Simulation summary

When Ga on In's site next to interstitial O in bixbyite In2O3 (space group Ia-3) (charge +1, spin 1/2, on the In site with 6 O at a mean 2.19 Å, about C1 symmetry, nucleus: In with 5 O at 2.07 to 2.20 Å, 2.96 Å from the atom with the most spin) is calculated with HSE06, the ¹¹⁵In nuclear quadrupole coupling constant is -141 MHz, the EFG asymmetry (V_xx − V_yy)/V_zz is 0.82, the Voronoi spin population of the atom is 0.002 electrons and the integrated d spin density inside the atomic PAW sphere is 0.003 electrons.